Crystal, Symmetry, Method, Result
BaAu2P4(001) (Fddd) with a HfSe3(001) (P21/m) overlayer, -, r2SCAN+rVV10 with HSE06 band edges, valence offset (film less substrate) -0.17 eV; conduction offset (film less substrate) -0.11 eV
tetragonal Ir2MnAl, P4/mmm, r2SCAN+SOC, "orbital moments (spins along [1 −1 0], Ir) -0.013 μB; orbital moments (spins along [110], Ir) -0.003 μB"